| compound | symmetry | case | functional | remark | result | measured |
|---|---|---|---|---|---|---|
| Ni | - | - | DFT (PBE) | - | net spin moment 0.63 μB/atom | saturation moment per atom = 0.6 μB (bulk) |
| BaSc₂ZrO₆ | P4/mmm | - | DFT (PBEsol) | - | wavenumber of the lowest-lying optical phonon at the Brillouin zone centre (negative if imaginary) -292.4 1/cm | - |
| HfNiGe₅ | P4/mmm | - | MACE-MPA-0 (machine-learned potential) | - | elastic constant C11 116.3 GPa; elastic constant C12 96.47 GPa; elastic constant C13 62.93 GPa; elastic constant C33 131.3 GPa; elastic constant C44 -20.16 GPa | - |
| Al₂InGaO₆ | P6̄m2 | - | r2SCAN0 | - | theoretical min. direct gap 4.860 eV | - |
| TaNb3VN5 | R3m | at 8 GPa | r2SCAN meta-GGA | - | mean atomic volume 10.1 Å^3/atom | - |
| CeRu2Si2 | I4/mmm | - | SCAN | - | net spin moment 0.19 μB/atom | - |
| thortveitite-type Mg₂As₂O₇ | - | - | DFT (PBE) | doubtful | harmonic average of the effective mass of holes over crystal directions 1.354 m_e | - |
| B2 CsF | - | - | DFT (PBEsol) | - | G_Hill 11.06 GPa; polycrystalline Young's modulus (Hill) 29.72 GPa; elastic constant C11 82.22 GPa; elastic constant C12 6.45 GPa; elastic constant C44 3.20 GPa | CsF (NaCl structure, Fm-3m): shear modulus = 9.61 GPa (polycrystal, 298 K, Voigt-Reuss-Hill average of single-crystal constants, from single-crystal elastic constants), Young's modulus = 25.41 GPa (polycrystal, 298 K, Voigt-Reuss-Hill average of single-crystal constants, from single-crystal elastic constants) |